Simulation summary

rhombohedral La2CeIr9 in R3m, No. 160; WC (remark: doubtful: it includes the strain energy of another functional's geometry); energy of mixing from LaIr3 and CeIr3 in the R-3m structure 2.233 meV/atom